First-principles data

| Formula | System | Method | Remark | Result |
|---|---|---|---|---|
| dissociation of adsorbed SiH₄ into adsorbed SiH₃ and H on Cl-covered, Si-terminated tetragonal MoSi₂(112) (4.8 Cl nm⁻²) | slab area 1.24 × 10⁻¹⁴ cm² per cell | r²SCAN+rVV10//rev-vdW-DF2 | the same calculation in rev-vdW-DF2 missed its lab check on clean surfaces' barriers; the saddle has no imaginary mode on a rigid slab | Ea from the adsorbed reactant 0.13 eV; transition-state destabilisation relative to the clean surface, both energies referenced to the gas (positive = less stable) -0.25 eV |
| step MoCl* → Mo* + Cl* on the Si-terminated Mo₃Si(110) surface with a Si precoverage of 5.9 nm⁻² | slab area 1.35 × 10⁻¹⁴ cm² per cell | RPBE//rev-vdW-DF2 | the surface itself rearranges; the top lies below the separated reactants or products | Ea from the adsorbed reactant 0.39 eV; transition-state destabilisation relative to the clean surface, both energies referenced to the gas (positive = less stable) -0.42 eV |
| elementary step RuOF₄* → RuOF₃* + F* on CH₃-covered Ru(0001) with 5.9 preadsorbed CH₃ per nm² | slab area 1.02 × 10⁻¹⁴ cm² per cell | optB88-vdW//rev-vdW-DF2 | the same calculation in rev-vdW-DF2 missed its lab check on clean surfaces' barriers; the saddle has no imaginary mode on a rigid slab | Ea from the adsorbed reactant 0.38 eV; transition-state destabilisation relative to the clean surface, both energies referenced to the gas (positive = less stable) 0.17 eV |
| NH₃(a) → NH₂(a) + H(a) on Si-terminated TaSi₂(10-12) predosed to a coverage of 7.9 N atoms/nm² | slab area 1.53 × 10⁻¹⁴ cm² per cell | r²SCAN+rVV10//rev-vdW-DF2 | the same calculation in rev-vdW-DF2 missed its lab check on clean surfaces' barriers; the surface itself rearranges; the barrier may be too high, as the path starts above the reactants' lowest state; the layer rearranges into a higher form than its reference, and a lower one may exist; the search may have missed a lower arrangement of the layer; may include a further rebuilding of the surface | Ea from the adsorbed reactant 1.41 eV; Ea,rev (from separately adsorbed products) 2.57 eV |
| surface reaction PCH₃* → CH₃* + P* over θ-CuAl₂(101) (Al/Cu termination) | - | r²SCAN+rVV10//rev-vdW-DF2 | the same calculation in rev-vdW-DF2 missed its lab check | Ea from the adsorbed reactant 1.28 eV |
| reaction SiHCl3* → SiCl3* + H* on Si-terminated C54-TiSi2(111) precovered with 3.9 (Cp) per nm² | slab area 1.82 × 10⁻¹⁴ cm² per cell | r²SCAN+rVV10//rev-vdW-DF2 | the same calculation in rev-vdW-DF2 missed its lab check on clean surfaces' barriers; the layer has a lower arrangement that the search missed; DFT didn't follow the whole path; the saddle is mainly another motion than the bond's breaking | Ea from the adsorbed reactant 1.90 eV; transition-state energy referenced to the vapor-phase reactant 1.49 eV |
| reaction SiHCl₃* → SiHCl₂* + Cl* on Si-terminated tetragonal WSi₂(112) precovered with 4.0 N(CH₃)₂ per nm² | slab area 1.24 × 10⁻¹⁴ cm² per cell | RPBE//rev-vdW-DF2 | the barrier may be too low, as DFT didn't follow the whole path; the reactant is unbound in this method, so this means little | Ea from the adsorbed reactant 1.30 eV |
| reaction Ni(CH2CHCH2)(Cp)* → Ni(Cp)* + CH2CHCH2* on Ni/Si-terminated NiSi(111) precovered with 1.9 (Cp) per nm² | slab area 1.54 × 10⁻¹⁴ cm² per cell | r²SCAN+rVV10//rev-vdW-DF2 | the same calculation in rev-vdW-DF2 missed its lab check on clean surfaces' barriers; DFT didn't follow the whole path | Ea from the adsorbed reactant 0.40 eV; transition-state energy referenced to the vapor-phase reactant -1.77 eV |
| the reaction Hf(NH2)I3* → Hf(NH2)I2* + I* on Hf/N-terminated HfN(100) | - | RPBE//rev-vdW-DF2 | - | Ea from the adsorbed reactant 0.56 eV |
| splitting of adsorbed SiF₃I into adsorbed SiF₃ and one iodine adatom on the silicon-terminated (210) face of HfSi (axis lengths b < c < a) | - | RPBE//rev-vdW-DF2 | - | Ea from the adsorbed reactant 0.37 eV; transition-state energy referenced to the vapor-phase reactant 0.30 eV |
| the reaction CoO(iPr-amd)* → Co(iPr-amd)* + O* on Co(0001) | iPr-amd: N,N'-diisopropylacetamidinate | r²SCAN+rVV10//rev-vdW-DF2 | the same calculation in rev-vdW-DF2 missed its lab check; the barrier may be far too high, as the path may not begin at the reactant's lowest pose | Ea from the adsorbed reactant 0.79 eV |
| reaction SiHCl3* → SiCl3* + H* on Si-terminated PtSi(011) (axes b < a < c) precovered with 3.8 CH3 per nm² | slab area 1.58 × 10⁻¹⁴ cm² per cell | r²SCAN+rVV10//rev-vdW-DF2 | the same calculation in rev-vdW-DF2 missed its lab check on clean surfaces' barriers | Ea from the adsorbed reactant 0.21 eV; transition-state energy referenced to the vapor-phase reactant -0.30 eV; transition-state destabilisation relative to the clean surface, both energies referenced to the gas (positive = less stable) -0.18 eV |
| the reaction Mo((CH3)3CN)2(N(CH3)2)2* → Mo((CH3)3CN)(N(CH3)2)2* + (CH3)3CN* on Mo(110) precovered with 5.7 CH3 per nm² | 1.75 nm² cell | rev-vdW-DF2 | this method missed its lab check on clean surfaces' barriers; getting through the layer probably has a higher barrier | Ea from the adsorbed reactant 0.79 eV; transition-state energy referenced to the vapor-phase reactant -0.04 eV |
| scission of surface-bound SiFN(CH₃)₂ into surface-bound N(CH₃)₂ and SiF on the Co/Si termination of CoSi₂(110) | - | optB88-vdW//rev-vdW-DF2 | the same calculation in rev-vdW-DF2 missed its lab check; the surface itself rearranges | Ea from the adsorbed reactant 0.59 eV |
| the reaction CH2CHCC* → CHCHCC* + H* on Si/Ti-terminated Ti5Si3(0001) | - | rev-vdW-DF2 | this method missed its lab check; the program warned about an electronic state | Ea from the adsorbed reactant 1.06 eV |
| SiH₂I₂(a) → SiHI₂(a) + H(a) on Si-terminated NbSi₂(10-12) predosed to a coverage of 9.1 Cl atoms/nm² | slab area 1.53 × 10⁻¹⁴ cm² per cell | RPBE//rev-vdW-DF2 | the surface itself rearranges; the layer rearranges into a lower form than its reference; it may split as it lands; the layer has a lower arrangement that the search missed; counts from the reactant's rearranged layer; the top may be too high, as its layer is in a higher form than the reactant's; the search may have missed a lower arrangement of the layer; may include a further rebuilding of the surface; the reactant is unbound in this method, so this means little | Ea from the adsorbed reactant 2.56 eV |
| the reaction HCOOH* → HCO* + OH* on Ir(111) precovered with 1.9 acac per nm² | 1.61 nm² cell, acac: acetylacetonate | r²SCAN+rVV10//rev-vdW-DF2 | the same calculation in rev-vdW-DF2 missed its lab check on clean surfaces' barriers | Ea from the adsorbed reactant 0.24 eV; Ea,rev (from separately adsorbed products) 0.39 eV |
| CH₂NH(ads) → CH₂N(ads) + H(ads) on Al-terminated D023-ZrAl₃(110) | - | RPBE//rev-vdW-DF2 | - | Ea from the adsorbed reactant 1.16 eV; transition-state energy referenced to the vapor-phase reactant 0.08 eV |
| reaction Al(EtCp)(CH3)2* → Al(EtCp)(CH3)* + CH3* on Al/Ni-terminated NiAl(110) | - | rev-vdW-DF2 | this method missed its lab check; an adsorbate's ring lies on the surface, and has nearly left its metal | Ea from the adsorbed reactant 0.17 eV |
| the reaction cyclo[CH(SiI)CHCHCHCH]* → (Cp)* + SiI* on Si-terminated Mo5Si3(110) | - | rev-vdW-DF2 | this method missed its lab check; a bond is so stretched that an adsorbate may be little more than its pieces; the barrier may be far too high, as the path may not begin at the reactant's lowest pose | Ea from the adsorbed reactant 0.81 eV |
| dissociation of adsorbed CH₃N(CH₂)CH₂ into adsorbed CH₃N(CH)CH₂ and H on Pt(111) | - | rev-vdW-DF2 | this method missed its lab check | Ea from the adsorbed reactant 0.85 eV |
| reaction SiH3N(CH3)2* → SiH2N(CH3)2* + H* on Si-terminated IrSi(011) (axes b < a < c) precovered with 2.5 CH2CHCH2 per nm² | slab area 1.57 × 10⁻¹⁴ cm² per cell | RPBE//rev-vdW-DF2 | the layer rearranges into a higher form than its reference, and a lower one may exist; it may split as it lands; the reactant is unbound in this method, so this means little | Ea from the adsorbed reactant 0.19 eV |
| cleavage of SiCl₄* into SiCl₃* and Cl* on the (100) face of Co/Si-terminated CoSi predosed with 0.6 iPr-dad per square nanometre | 1.56 nm² cell, iPr-dad: 1,4-diisopropyl-1,4-diazabutadiene | rev-vdW-DF2 | this method missed its lab check on clean surfaces' barriers; DFT didn't follow the whole path | Ea from the adsorbed reactant 0.27 eV |
| reaction Al(CH3)2(Cp)* → Al(CH3)2* + (Cp)* on Al/Cu-terminated η2-CuAl(001) (axes b < c < a) | - | rev-vdW-DF2 | this method missed its lab check | Ea from the adsorbed reactant 0.11 eV; transition-state energy referenced to the vapor-phase reactant -1.44 eV |
| Ni(CH₂CHCH₂)₂* → Ni(CH₂CHCH₂)(CH₂CCH₂)* + H* on the Ni-terminated (100) surface of δ-Ni₂Si (b < a < c setting) with 2.9 CH₂CHCH₂/nm² preadsorbed | slab area 1.05 × 10⁻¹⁴ cm² per cell | RPBE//rev-vdW-DF2 | the layer rearranges into a higher form than its reference, and a lower one may exist; the reactant is unbound in this method, so this means little | Ea from the adsorbed reactant 1.29 eV |
| the reaction Ru(CO)4* → Ru(CO)3* + CO* on Ru/Si-terminated CsCl-type RuSi(110) precovered with 5.1 Cl per nm² | 0.97 nm² cell | RPBE//rev-vdW-DF2 | the layer rearranges into a higher form than its reference, and a lower one may exist; the barrier may be too high, as the path starts above the reactants' lowest state; the saddle has no imaginary mode on a rigid slab | Ea from the adsorbed reactant 0.84 eV |
| reaction Al(EtCp)I2* → AlI2* + (EtCp)* on Al/Ir-terminated IrAl(110) | - | r²SCAN+rVV10//rev-vdW-DF2 | the same calculation in rev-vdW-DF2 missed its lab check; an adsorbate's ring lies on the surface, and has nearly left its metal; further bonds break past the saddle | Ea from the adsorbed reactant 0.85 eV |
| detachment of CH₃NC(CH₃)NCH₂ from the Cu adatom of Cu(CH₃NC(CH₃)NCH₂)* on Cu(111), with CH₃NC(CH₃)NCH₂ remaining on the surface | - | RPBE//rev-vdW-DF2 | - | Ea from the adsorbed reactant 0.62 eV |
| SiH₂N(CH₃)₂–H bond-breaking step SiH₃N(CH₃)₂* → SiH₂N(CH₃)₂* + H* on Si-terminated NiSi₂(111) with 3.5 N(CH₃)₂ nm⁻² preadsorbed | slab area 1.15 × 10⁻¹⁴ cm² per cell | optB88-vdW//rev-vdW-DF2 | the same calculation in rev-vdW-DF2 missed its lab check on clean surfaces' barriers | Ea from the adsorbed reactant 0.90 eV; transition-state energy referenced to the vapor-phase reactant 0.26 eV |
| CH₃CH₂OH(ad) → CH₂CH₂OH(ad) + H(ad) on Cp/Rh(111) (Cp precoverage 1.9 × 10¹⁴ cm⁻²) | slab area 1.57 × 10⁻¹⁴ cm² per cell | r²SCAN+rVV10//rev-vdW-DF2 | the same calculation in rev-vdW-DF2 missed its lab check on clean surfaces' barriers; the slab's lower magnetic state isn't used | Ea from the adsorbed reactant 0.67 eV; Ea,rev (from separately adsorbed products) 0.79 eV |
| the reaction TiCpCl3* → TiCl3* + (Cp)* on Al-terminated Al3Ti(110) precovered with 17.1 H per nm² | 1.4 nm² cell | RPBE//rev-vdW-DF2 | the layer rearranges into a higher form than its reference, and a lower one may exist; the search may have missed a lower arrangement of the layer; the path may rise further; only an estimate, as no saddle converged; the reactant is unbound in this method, so this means little | Ea from the adsorbed reactant 1.52 eV |
| the reaction Al(CH3)2Cl* → Al(CH3)2* + Cl* on Al-terminated Al3Ta(110) precovered with 7.2 Br per nm² | 1.4 nm² cell | r²SCAN+rVV10//rev-vdW-DF2 | the same calculation in rev-vdW-DF2 missed its lab check on clean surfaces' barriers; the surface itself rearranges; the layer rearranges into a lower form than its reference; the layer has a lower arrangement that the search missed; counts from the reactant's rearranged layer; may include a further rebuilding of the surface | Ea from the adsorbed reactant 0.68 eV |